Simulation summary

Task: estimate the DFT (PBE) result for SrZn2Sb2 in P-3m1 (+1.5% biaxial strain in the (0001) plane).
Answer: E_strain 3.357 meV/atom and average in-plane stress (tensile positive) 1.293 GPa

Q: What does mBJ give for ceria (CeO₂) in Fm3̄m, No. 225?
A: The directional harmonic mean hole mass ⟨1/mh*⟩⁻¹ is 1.615 m_0.